Crystal  Case  Functional  Remark  Result
Σ59 (553)[1-10] symmetric tilt grain boundary in fcc Al  -  PBEsol + Landauer transport  the same calculation in r2SCAN missed its lab check  AR 0.322 fΩ m²; mean electron reflection probability 32.0 %; Landauer–Büttiker conductance per unit area 0.9949 ×10¹⁵ S/m²
bare beta-Si3N4(0001)  reaction Hf(NEtMe)4 → Hf(NEtMe)3* + NEtMe* (dissociative adsorption), 1.50 nm² cell  r2SCAN+rVV10  this method missed its lab check on barriers  E_a (relative to the adsorbed state) 1.11 eV; energy of the transition state above the separated reactants -5.00 eV